{"compound": "HgIn4P4S", "space_group": "R3m", "system": "(11-20) surface, 8.3 Å thick film", "method": "r2SCAN meta-GGA", "ionization energy [eV]": 5.7}
{"compound": "AlNbCN", "space_group": "P3m1", "system": "neutral N-on-Al antisite (next to 4 C), 36-atom cell", "method": "DFT (PBEsol)", "density of states within about 0.4 eV of the Fermi energy [states/eV per atom]": 0.207}